CsRe(H<sub>3</sub>PO<sub>4</sub>)(HPO<sub>4</sub>)<sub>2</sub> (P-1); DFT-r2SCAN; energy above the convex hull: 0.0 meV/atom; cohesive energy of the solid: 4.76 eV/atom; mass per unit volume: 3.62 g/cm3; ΔE<sub>f</sub> with SOC: -1.842 eV/atom
PdF4 (P212121); DFT-r2SCAN; m<sub>e</sub>*: 7.60 m0
Nd<sub>3</sub>RuO<sub>7</sub> (Amm2); DFT-r2SCAN; electron density-of-states effective mass: 3.4 m0; CB effective density of states at 300 K: 1.6e+20 per cm³; energy offset of the next same-spin conduction band: 0.01 eV; effective mass (holes): 13 m0; m<sub>dh</sub>*: 9.5 m0; N<sub>V</sub> (300 K): 7.3e+20 per cm³
rhombohedral Gd<sub>2</sub>Fe<sub>17</sub> (R-3m); DFT-r2SCAN; L*: 78; a* value: 1; b*: 1; CIELAB chroma C*: 1
ZnGa<sub>12</sub>Al<sub>7</sub> (R-3); DFT-r2SCAN; density of states at the Fermi level: 0.36 per eV per atom
CsRb2UBr6 (P2_1/c); r2SCAN+U; mean atomic volume: 43.0 A^3/atom
Ca<sub>2</sub>AgAu<sub>3</sub> (Cm); DFT-r2SCAN; PDOS(E<sub>F</sub>) of calcium 3d orbitals per eV per atom of Ca: 0.26; PDOS(E<sub>F</sub>) of silver 4d orbitals per eV per atom of Ag: 0.026; PDOS(E<sub>F</sub>) of gold 5d orbitals per eV per atom of Au: 0.043
BaAg<sub>2</sub>ZnAl (Imm2); DFT-r2SCAN; density of states at the Fermi level: 0.47 per eV per atom
La<sub>3</sub>Tl<sub>2</sub>Sn<sub>5</sub> (Cmmm); DFT-r2SCAN; plasma energy: 3.94 eV; r.m.s. Fermi speed: 5.47 ×10⁵ m/s; product of electrical resistivity ρ and carrier mean free path λ: 19.1 ×10⁻¹⁶ Ω m²; minimum plasma frequency: 3.10 eV; max. plasma freq.: 4.31 eV; product of resistivity and electron mean free path along the most favourable axis: 16.4 ×10⁻¹⁶ Ω m²
MgZn<sub>4</sub>Al<sub>2</sub> (I4/mmm); DFT-r2SCAN; interband part of Im ε(ω) at a photon energy of 3 eV: 10; interband part of Im ε(ω) at a photon energy of 5 eV: 1.8
RbReO<sub>3</sub>S (P2<sub>1</sub>/c); DFT-r2SCAN; shortest Re–O distance: 1.73 Å; shortest Re–S distance: 2.15 Å; shortest Rb–O distance: 2.90 Å
Ta2Co2AlSb (I-42d); DFT-r2SCAN; shortest Ta–Co distance: 2.46 Å; shortest Co–Al distance: 2.51 Å; shortest Co–Sb distance: 2.53 Å
Rb5As2Br2 (Cmce); r2SCAN+rVV10; spacing between the uppermost valence band and the next one of like spin: 0.13 eV
NaZnF<sub>3</sub> (Pnma); DFT-r2SCAN; ⟨V<sub>Bader</sub>⟩(Na): 8.1 Å³; ⟨V<sub>Bader</sub>⟩(Zn): 8.4 Å³; ⟨V<sub>Bader</sub>⟩(F): 13.8 Å³
C13H8BrClFNO (P-1); r2SCAN+rVV10; stiffness coefficient c<sub>44</sub>: 7.2 GPa; stiffness coefficient c<sub>55</sub>: 10.1 GPa; stiffness coefficient c<sub>66</sub>: 5.7 GPa; stiffness coefficient c<sub>14</sub>: -2.3 GPa; stiffness coefficient c<sub>15</sub>: 4.2 GPa; stiffness coefficient c<sub>16</sub>: -1.4 GPa
Cu<sub>2</sub>InAlSeS<sub>3</sub> (P1); r2SCAN shifted to the HSE06 gap; RI (long-wavelength limit): 2.55; optical dielectric constant: 6.52; optical constant n at 589 nm: 2.86; optical birefringence (λ → ∞): 0.035; birefringence at 589 nm: 0.051; direct absorption onset at α = 1 μm⁻¹: 1.96 eV
Ti<sub>6</sub>Co<sub>5</sub> (Cmmm); DFT-r2SCAN; shortest Ti–Co distance: 2.52 Å
Sr<sub>2</sub>CaSe<sub>3</sub> (P-3m1); r2SCAN+rVV10; formation enthalpy: -2.36 eV/atom
Ta<sub>4</sub>Nb<sub>4</sub>Pd (I4/mmm); DFT-r2SCAN; density of states at the Fermi energy including spin-orbit interaction: 0.78 per eV per atom
LaPdSi<sub>3</sub> (P2/m); DFT-r2SCAN; real part of the relative permittivity at 633 nm: 3.7; ε<sub>2</sub> at 633 nm: 18
Zr<sub>2</sub>RhZn<sub>2</sub>In<sub>6</sub> (P4/mmm); DFT-r2SCAN; real part of the relative permittivity at 633 nm: 5.9; ε<sub>2</sub> at 633 nm: 23
Mn<sub>2</sub>Ni<sub>3</sub>Si (P6<sub>3</sub>/mmc); DFT-r2SCAN; formation enthalpy: -0.44 eV/atom
RbCuInCl<sub>6</sub> (C2); r2SCAN+rVV10; total magnetic moment per atom: 0.11 μ_B/atom
SrLa<sub>2</sub>Ru (R3m); DFT-r2SCAN; resistivity × MFP, worst axis: 47.8 ×10⁻¹⁶ Ω m²